Simulation summary

KLi$_2$As(011) surface (space group #59)
functional: r2SCAN+rVV10
surface energy: 0.46 J/m²

Cs$_6$HfS$_4$ (space group #186)
functional: r2SCAN+rVV10
magnetic moment: 0.00 μB per atom

YMgZn4 (space group P6/mmm)
functional: r2SCAN meta-GGA
bulk modulus: 73 GPa

CaAlGe$_2$ (space group #164)
functional: r2SCAN meta-GGA
volume: 22.0 Å³ per atom

Mo$_2$SbS$_2$ (space group #11)
functional: r2SCAN meta-GGA
shear modulus: 53 GPa
Young's modulus: 133 GPa

Fe$_2$CoAl (space group #71)
functional: r2SCAN meta-GGA
shear modulus: 94 GPa
Young's modulus: 235 GPa

CuGe$_2$As$_3$ (space group #9)
functional: GGA-PBEsol
volume: 21.8 Å³ per atom

Ag$_2$Te$_3$ (space group #43)
functional: r2SCAN+rVV10, from the Fermi surface
mean plasma frequency: 2.86 eV

La$_2$Te (space group #166), wavelength: 633, thickness: 10
functional: GGA-PBEsol
mean absorption of a small sphere in water from 400 to 700 nm: 24.5 μm² per μm³
mean absorption of a small sphere in water from 700 to 1350 nm: 9.0 μm² per μm³
mean ε2 of the transitions between bands from 800 to 2500 nm: 29.5

MnRhGe (space group #62)
functional: r2SCAN meta-GGA
formation energy: -0.51 eV per atom

Ba$_3$SeO$_6$ (space group #148)
functional: HSEsol
static dielectric constant: 17.7

RhPtZn$_3$Sn$_2$ (space group #194)
functional: r2SCAN, for the best-conducting or the mean polarisation
remark: above a zero of ε1 at 2.33 eV that is too damped to count
energy of the lowest plasmon for the best-conducting or the mean polarisation: 13.92 eV

SrS$_2$ (space group #140)
functional: r2SCAN meta-GGA
volume: 24.0 Å³ per atom

Li6Si2O7 (space group P-421m)
functional: r2SCAN meta-GGA
magnetic moment: 0.00 μB per atom

BeHgTe2 (space group I-42d)
functional: r2SCAN meta-GGA
volume: 28.2 Å³ per atom

Ag$_2$Ga$_2$Te$_3$Se (space group #5), temperature: 450
functional: Boltzmann equation in r2SCAN+rVV10
mean lattice thermal conductivity at 450 K by the Boltzmann equation in r2SCAN: 0.67 W/(m K)
lattice thermal conductivity in its worst direction at 450 K by the Boltzmann equation in r2SCAN: 0.62 W/(m K)
ratio of the best direction's lattice thermal conductivity to the worst's at 450 K by the Boltzmann equation in r2SCAN: 1.14
mean width of the phonons, as a share of their frequency, at 450 K by the Boltzmann equation in r2SCAN: 6.71 %
share of the lattice thermal conductivity that is tunnelling between modes at 450 K by the Boltzmann equation in r2SCAN: 17.48 %

YCuTe$_2$ (space group #156), temperature: 300
functional: Boltzmann equation in r2SCAN
mean lattice thermal conductivity at 300 K by the Boltzmann equation in r2SCAN: 3.86 W/(m K)
lattice thermal conductivity in r2SCAN at 300 K in the worst direction: 3.10 W/(m K)
ratio of the lattice thermal conductivity in r2SCAN at 300 K in the best direction to that in the worst: 1.37
mean width of the phonons, as a share of their frequency, in r2SCAN at 300 K: 2.0 %
share of the lattice thermal conductivity that is tunnelling between modes at 300 K by the Boltzmann equation in r2SCAN: 2.26 %

Mg2ZnN2 (space group I4/mmm)
functional: r2SCAN meta-GGA
density: 3.97 g/cm³
energy above competing phases: 62 meV/atom
cohesive energy: 3.50 eV/atom

ScRu$_2$Al(101) surface (space group #123)
functional: r2SCAN meta-GGA
surface energy: 2.06 J/m²

MnVO4 (space group Cmcm), (011) surface
functional: r2SCAN meta-GGA
surface energy: 0.43 J/m²

TaGeSi (space group #153)
functional: r2SCAN meta-GGA
phonon-limited resistivity at 300 K: 46.8 μΩ cm
measured: TaGeSi (P6222): resistivity = 60 μΩ cm (298 K)

AlSb (space group F-43m)
functional: strained cells' levels (r2SCAN, without spin-orbit coupling)
holes' deformation potential: 2.3 eV

Y$_6$Ga$_2$Al (space group #71)
functional: r2SCAN meta-GGA
computed band gap: 0.00 eV

Ca3Bi2Te6 (space group R-3m)
functional: r2SCAN+rVV10
free path beyond which half of the heat is carried at 300 K by the Boltzmann equation in r2SCAN: 26.7 nm
mean lattice thermal conductivity with one isotope of each element at 300 K by the Boltzmann equation in r2SCAN: 1.97 W/(m K)
share of the heat-carrying phonons' scattering that is by four-phonon collisions at 300 K by the Boltzmann equation in r2SCAN: 9.7 %